Computed values

Ta9Fe11Sb10 [P-4m2] was studied in r2SCAN, where its ρ equals 11.17 g/cm³, its ΔE vs. competing phases equals 34 meV per atom, its E_coh equals 5.08 eV/atom and its D(E_F) equals 0.06 per eV per atom.

Ru5TcB12 [P-62m] was studied in PBEsol, where its ρ equals 7.72 g/cm³, its ΔE vs. competing phases equals -1 meV per atom and its D(E_F) equals 0.29 per eV per atom.

Within r2SCAN, L21 VFe2Si is found to have a ρ of 7.10 g/cm³, a ΔE vs. competing phases of -20 meV per atom, an E_coh of 5.03 eV/atom and a D(E_F) of 0.36 per eV per atom.

SnAl2ZnAs4 [Pmn2_1] was studied in r2SCAN, where its ρ equals 4.65 g/cm³, its ΔE vs. competing phases equals 14 meV per atom and its E_coh equals 3.34 eV/atom.

Within r2SCAN, Ti2Bi2O7 [P4_12_12] is found to have a ρ of 7.34 g/cm³, a ΔE vs. competing phases of 33 meV per atom and an E_coh of 5.47 eV/atom.

Within r2SCAN+rVV10, ordered ScSe0.75S0.25 [Cmmm] is found to have a ρ of 4.77 g/cm³, a ΔE vs. competing phases of 36 meV per atom, an E_coh of 5.41 eV/atom and a D(E_F) of 0.49 per eV per atom.

Within r2SCAN, CrPbO4 [I4_1/a] is found to have a ρ of 6.40 g/cm³, a ΔE vs. competing phases of 9 meV per atom and an E_coh of 4.70 eV/atom. As measured, CrPbO4 (P21/c) has a cohesive energy of 2519.2 kJ/mol (298.15 K, atomisation enthalpy at 298 K). As measured, CrPbO4 (crocoite, P21/c) has a density of 6.12 g/cm³ (artificial).

Within r2SCAN+rVV10, In5Cs3F12 [P-4m2] (no spin) is found to have a ρ of 5.02 g/cm³ and an E_coh of 3.92 eV/atom.

Within r2SCAN, Mn5Pt7 [Pmmm] is found to have a ρ of 15.28 g/cm³, a ΔE vs. competing phases of 59 meV per atom, an E_coh of 5.28 eV/atom and a D(E_F) of 0.43 per eV per atom.

Sn2Mg7Sb2 [Fd-3m] was studied in r2SCAN+rVV10, where its ρ equals 3.63 g/cm³, its ΔE vs. competing phases equals 43 meV per atom and its E_coh equals 2.62 eV/atom.

Cu7Ba5K7O12 [C2/m] was studied in r2SCAN+U, where its ρ equals 4.34 g/cm³ and its ΔE vs. competing phases equals 0 meV per atom.

Mo2IrO6 [P4_2/mnm] was studied in SCAN, where its ρ equals 8.13 g/cm³ and its D(E_F) equals 0.22 per eV per atom.